Simulation summary

Within r²SCAN, monoclinic Al₃Au₉Sr [C2/m] is found to have an average volume per atom of 18.3 Å³ per atom.
orthorhombic Ga₃Mg₅Ba [Cmcm] was studied in r²SCAN, where its average volume per atom equals 24.4 Å³ per atom.
Within r²SCAN, tetragonal Sn₄Au₃AgSr₂ [P4̄m2] is found to have an average volume per atom of 25.2 Å³ per atom.
hexagonal Sc₃Ca [P6̄m2] was studied in r²SCAN, where its average volume per atom equals 28.0 Å³ per atom.
Within r2SCAN+U, CoScO3 [Pnma] is found to have an average volume per atom of 9.3 Å³ per atom.
Within r²SCAN, tetragonal PuPaN₂Se [I4mm] is found to have an average volume per atom of 18.5 Å³ per atom.
Within r2SCAN+rVV10, C15H16N2O6 [P21] is found to have an average volume per atom of 9.0 Å³ per atom.
Within r2SCAN+rVV10, orthorhombic TiInBa₂Se₅ [Cmc2₁] is found to have an average volume per atom of 28.2 Å³ per atom.
monoclinic CoWP₂O₈ [P2₁/m] was studied in r2SCAN+U, where its average volume per atom equals 11.8 Å³ per atom.
Within r2SCAN+rVV10, tetragonal BiAg₃Se₄ [I4̄2m] is found to have an average volume per atom of 27.8 Å³ per atom.
tetragonal GaTi₂Zr [P4/mmm] was studied in r²SCAN, where its average volume per atom equals 17.9 Å³ per atom.
Within r²SCAN, orthorhombic CdBe₂Zr₂ [Cmmm] is found to have an average volume per atom of 16.8 Å³ per atom.